Calculated properties

According to HSE06 hybrid DFT, the (110) surface plane of Hf-Ru-Zn compound Hf2RuZn (P4/mmm) (9.1 Å film) (remark: doubtful) has an electronic DOS in a window of about ±0.2 eV centered on the Fermi energy of 0.442 states/eV per atom.
At the MACE-MPA-0 (machine-learned potential) level, Pt6Cu2Zn (Fmmm) shows a volume of 14.6 A^3/atom.
According to r2SCAN+rVV10, the D023 MgAg3(100) surface (I4/mmm) (8.1 Å film) (remark: doubtful: it includes the strain energy of another functional's geometry) has a specific surface energy of 1.25 J/m².
According to HSE06 hybrid DFT, the niobium ruthenium nitride NbRuN (P4/nmm) has a calculated E_gap of 0.00 eV.
At the optB88-vdW level, the Ti-Ir-Ga compound TiIr2Ga (P4/mmm) shows an electronic DOS in a window of about ±0.4 eV centered on the Fermi energy of 0.580 states/eV per atom.
At the optB88-vdW level, neutral interstitial platinum in Sc-Pt-Bi compound Sc6PtBi2 (P31m) (27-atom cell) shows an electronic DOS in a window of about ±0.4 eV centered on the Fermi energy of 1.016 states/eV per atom.
According to r2SCAN meta-GGA, a neutral gallium-site vacancy (site 1 of 3) in Mg-Pd-Ga compound Mg2PdGa8 (P4/mmm) (33-atom cell) (remark: doubtful: a reported test of magnetic order or of stability may not show what is said of it) has an electronic DOS in a window of about ±0.4 eV centered on the Fermi energy of 0.287 states/eV per atom.
At the HSE06 hybrid DFT level, a hafnium atom occupying a tungsten lattice site in tetragonal SrWO4 (12.5% Hf) shows a calculated largest spacing between adjacent energy levels near the Fermi level of 4.246 eV, a calculated HOMO-LUMO energy gap ΔE_HL of 0.000 eV, a net spin magnetisation per cell of 2 μ_B and a largest local spin magnetic moment μ_spin of 0.438 μ_B.
According to r2SCAN meta-GGA, an antimony atom occupying a tin lattice site in niobium tin selenide Nb4SnSe8 (F-43m) (1 in 4) (remark: doubtful: the moment doesn't fit the electron count, so bands are partly filled on this k-mesh) has a net spin magnetisation per cell of 7.453 μ_B and a largest local spin magnetic moment μ_spin of 0.342 μ_B.
According to HSE06 hybrid DFT, the thallium phosphide TlP5 (Pmc21) has a calculated largest spacing between adjacent energy levels near the Fermi level of 1.854 eV and a calculated HOMO-LUMO energy gap ΔE_HL of 1.854 eV.
According to optB86b-vdW, the (100) surface plane of Mg-Pt-Cu compound Mg4PtCu (I422) (12.8 Å film) has a work function of 3.54 eV.
At the HSE06 hybrid DFT level, the (10-11) surface plane of zirconium titanium antimonide ZrTi6Sb6 (P6/mmm) (12.9 Å film) (remark: doubtful: it includes the strain energy of another functional's geometry) shows a specific surface energy of 1.25 J/m².
At the r2SCAN meta-GGA level, a neutral tantalum-on-hafnium antisite defect (site 3 of 4) in Hf4TaSSe9 (P1) (30-atom cell, from the pure elements) (remark: doubtful: it includes the strain energy of another functional's geometry) shows a ΔE_f of 1.88 eV.
At the SevenNet-0 (machine-learned potential) level, an indium atom occupying a nickel lattice site in β1-Ni3Si (1 in 24) shows a substitution energy E_sub of 1.42 eV.
At the rev-vdW-DF2 level, the (10-10) surface plane of Sr-Pt-In compound Sr2PtIn6 (P-3m1) (11.2 Å film) (remark: doubtful) shows an electronic DOS in a window of about ±0.2 eV centered on the Fermi energy of 0.460 states/eV per atom.
At the HSE06 hybrid DFT level, a (100) film of magnesium zinc oxide MgZn3O4 (about 11 Å thick) shows a calculated smallest direct gap of 3.284 eV.
According to r2SCAN+D3(BJ)-ATM, the potassium lutetium oxide KLuO2 (P63/mmc) has a volume of 15.1 A^3/atom.
According to PBEsol+DMFT, Mn substituting for Co in Ca2CoC2N2 (C2/c) (1 in 4) has a maximum PM-phase persistent d-shell moment of 0.183 μ_B and a largest unscreened (instantaneous) d-shell local moment of 1.809 μ_B.
According to HSE06 hybrid DFT, the Pd6Ge2As(10-10) surface (P-62m) (5.9 Å film) (remark: doubtful: it includes the strain energy of another functional's geometry) has a specific surface energy of 1.38 J/m².
According to DFT (PBEsol), a neutral indium-site vacancy (site 2 of 2) in rubidium yttrium indium iodide RbYIn2I6 (R3) (30-atom cell, from the pure elements) has a ΔE_f of 0.71 eV.
According to HISS, the (001) surface plane of potassium vanadium bromide K2VBr6 (C2/m) (11.8 Å film) (remark: doubtful: this k-mesh is coarse for a metal) has an E_vac − E_VBM of 7.36 eV.
According to r2SCAN meta-GGA, an indium atom occupying a silver lattice site in Ru-Ni-Ag compound Ru2NiAg (Cmmm) (1 in 9) has a substitution energy E_sub of -0.81 eV.
According to DFT (PBEsol), the hexagonal Tb2O3(0001) surface (17.3 Å film) has an electronic DOS in a window of about ±0.2 eV centered on the Fermi energy of 2.641 states/eV per atom, a spin polarization around the Fermi energy of -100 % and a largest local spin magnetic moment μ_spin of 5.820 μ_B.
At the HSE06 hybrid DFT level, the lanthanum zinc silicide La2ZnSi (P21/m) shows an electronic DOS in a window of about ±0.2 eV centered on the Fermi energy of 0.586 states/eV per atom.